Computed values

With r²SCAN+SOC, we obtain for AgSc2AsSe2 (I-4m2) a formation energy from the elements of -1.13 eV per atom.
Calculations on LuHfN (P-6m2) with PBEsol yield a formation energy from the elements of -1.21 eV per atom.
With LDA, we obtain for HfZrAu2 (Pmmm) a formation energy from the elements of -0.54 eV per atom.
Calculations on BaZnGe (barium zinc germanide) (P-6m2, no. 187) with PBEsol yield a formation energy from the elements of -0.51 eV per atom.